First-principles data

r2SCAN gives a neutral N vacancy (next to 4 Ti and 2 Zr) in monoclinic Ti4Zr3HfN4 (Pm, #6) (24-atom cell, chemical potentials of the pure elements) a formation enthalpy of 4.52 eV.

PET-OMat-S (machine-learned potential) gives the neutral Sn self-interstitial in orthorhombic SnTiBa2O6 (Amm2, #38) (30-atom cell, chemical potentials of the pure elements) a formation enthalpy of 8.39 eV.

r2SCAN gives a neutral Sr vacancy (12-fold site) in monoclinic InZnSr6 (C2/m, #12) (32-atom cell, chemical potentials of the pure elements) a formation enthalpy of 1.03 eV.

MS1 predicts that a neutral S antisite on the W site in trigonal MoWS2Te2 (P-3m1, #164) (48-atom cell, chemical potentials of the pure elements) (remark: doubtful: it includes the strain energy of another functional's geometry) has a formation enthalpy of 5.97 eV.

optB86b-vdW gives the neutral Sn self-interstitial in orthorhombic Sn2Zn2Sr3 (Immm, #71) (35-atom cell, chemical potentials of the pure elements) (remark: doubtful: it includes the strain energy of another functional's geometry) a formation enthalpy of 0.19 eV.

BEEF-vdW predicts that a neutral Se vacancy (site 1 of 5) in Cd8S3Se5 (P3m1) (48-atom cell, from the pure elements) (remark: doubtful: it includes the strain energy of another functional's geometry) has a formation enthalpy of 2.03 eV.

SevenNet-0 (machine-learned potential) gives a neutral Mn-on-Ag antisite in MnAgAl2 (P4/mmm) (32-atom cell, from the pure elements) a formation enthalpy of 0.25 eV.

MACE-MPA-0 (machine-learned potential) predicts that a neutral Cl vacancy (6-fold site) in monoclinic CoAc4Cl5 (C2/m, #12) (30-atom cell, chemical potentials of the pure elements) has a formation enthalpy of 4.00 eV.

WC predicts that a neutral Pd antisite on the Se site in 1T-PdSe2 (27-atom host supercell, Se-rich regime) (remark: doubtful: it includes the strain energy of another functional's geometry) has a formation enthalpy of 1.68 eV.

PBEsol predicts that the neutral N self-interstitial in monoclinic GaScY6N8 (P2/m, #10) (32-atom cell, chemical potentials of the pure elements) has a formation enthalpy of 1.48 eV.

HSE06 gives a neutral Sb antisite on the Te site (next to 2 Bi, 3 Li and 1 Sb) in monoclinic BiLi2SbTe4 (P2/m, #10) (32-atom cell, chemical potentials of the pure elements) (remark: doubtful: it includes the strain energy of another functional's geometry) a formation enthalpy of 1.35 eV.

r2SCAN+D3(BJ) gives a neutral Mg vacancy (8-fold site) in orthorhombic CuMgAs (Pnma, #62) (48-atom cell, chemical potentials of the pure elements) (remark: doubtful) a formation enthalpy of 1.22 eV.

HSE06 predicts that a neutral Ge interstitial in MgLa2Ni4Ge3 (P-4m2) (30-atom cell, from the pure elements) (remark: doubtful: it includes the strain energy of another functional's geometry) has a formation enthalpy of 0.84 eV.

LDA gives neutral interstitial Cu in rhombohedral CrRbSe2 (R3m, #160) (28-atom cell, chemical potentials of the pure elements) (remark: doubtful: it includes the strain energy of another functional's geometry) a formation enthalpy of 1.45 eV.

r2SCAN+SOC gives a neutral Pd antisite on the Au site (next to 5 Au and 5 Zr) in tetragonal Au3PdZr2 (P4mm, #99) (24-atom cell, chemical potentials of the pure elements) a formation enthalpy of -0.43 eV.

rVV10 gives a neutral Cl vacancy (2-fold site) in GeFCl (P1) (36-atom cell, from the pure elements) a formation enthalpy of 3.15 eV.

MACE-MPA-0 (machine-learned potential) gives a neutral Se antisite on the Pb site (site 4 of 6) in monoclinic SnPb6Se4Te3 (Cm, #8) (42-atom cell, chemical potentials of the pure elements) a formation enthalpy of 1.91 eV.

vdW-DF3-opt1 gives a neutral Ti antisite on the Ta site (next to 5 Si, 4 Ta and 6 Ti) in orthorhombic Ta5Ti5Si6 (Amm2, #38) (32-atom cell, chemical potentials of the pure elements) (remark: doubtful: it includes the strain energy of another functional's geometry) a formation enthalpy of -0.32 eV.

r2SCAN predicts that a neutral H interstitial in Zr4N3 (C2/m) (42-atom cell, Zr-rich) has a formation enthalpy of -0.56 eV.

r2SCAN predicts that a neutral Al vacancy in cubic AlMoWTi (F-43m, #216) (32-atom cell, chemical potentials of the pure elements) has a formation enthalpy of 2.05 eV.

MACE-MPA-0 (machine-learned potential) predicts that a neutral Ni-on-Al antisite in FeCoNiAl (F-43m) (32-atom cell, from the pure elements) has a formation enthalpy of 1.42 eV.

PET-OMat-S (machine-learned potential) gives a neutral Al antisite on the Cr site in tetragonal AlFe2Cr (P4/mmm, #123) (32-atom cell, chemical potentials of the pure elements) a formation enthalpy of -1.15 eV.

r2SCAN+D4 gives a neutral Cd-on-Sr antisite in Sr2CdO3 (Immm) (30-atom cell, from the pure elements) a formation enthalpy of 3.50 eV.

r2SCAN+SOC gives a neutral Sb-on-Ge antisite in Hf2GeSb (P63/mmc) (32-atom cell, from the pure elements) (remark: doubtful: it includes the strain energy of another functional's geometry) a formation enthalpy of 0.58 eV.